Computed values

ωB97M-V//r2SCAN+rVV10 run on mono-Cl-terminated Si(100)-(2×1) (one Cl bonded to each dimer atom), etch step (*Ge)(*Si)(*SiCl)SiCl + Cl2(g) → (*Ge)(*Si)SiCl2 + *SiCl2 (Cl2 breaking the Si-Si dimer bond; Ge in place of one of the site's Si neighbours), 1.18 nm² surface cell (remark: not checked against measurements) finished: ΔE_ads before reaction (negative if bound) = -0.17 eV, reaction energy relative to the separated reactants = -1.85 eV
HSE06-D3(BJ)//r2SCAN+rVV10 run on SiO2(101) surface (α-cristobalite) bearing 4.9 OH/nm² as single silanols, reaction O-Si(nPr)(OMe)2* + H → O-Si(OMe)2* + C3H8 (ligand's removal by a hydrogen atom; following O-H* + Si(nPr)(OMe)3 → O-Si(nPr)(OMe)2* + MeOH; the grafted Si is bonded to one O of the surface), 1.63 nm² surface cell (remark: not checked against measurements) finished: adsorption energy of the reactant before it reacts (negative values mean binding) = -0.01 eV, E(separated products) − E(separated reactants) = -0.30 eV, energy of reaction from isolated reactants to adsorbed products, before any product desorbs = -0.63 eV, desorption energy of the volatile product = 0.33 eV
RPBE//r2SCAN+rVV10 run on Si0.5Ge0.5(100)-(2×1), with one Cl on each dimer atom, etch step (*GeCl)(*Si)2SiCl + HCl(g) → (*Si)2SiCl2 + *GeHCl (HCl breaking the Si-Ge dimer bond), at the Si that starts bonded to Cl at 2.05, Si at 2.34, Si at 2.36 and Ge at 2.47 Å, whose 2.47 Å bond breaks, 1.22 nm² cell (remark: not checked against measurements; one random arrangement of the alloy) finished: ΔE_ads prior to reaction (< 0 when bound) = 0.04 eV, product energy relative to the separated reactants = 0.82 eV
HSE06-D3(BJ)//r2SCAN+rVV10 run on fluorine-terminated m-HfO2(-111) with a F surface density of 18.3 nm⁻², ligand transfer F* + GaCl3 → Cl* + GaFCl2, which hands Cl to a top Hf atom (originally bonded to 5 F and 3 O), 1.31 nm² surface cell (remark: not checked against measurements; the starting site has a lower form; the surface is metastable, as it has a lower form) finished: ΔE_ads before reaction (negative if bound) = -1.04 eV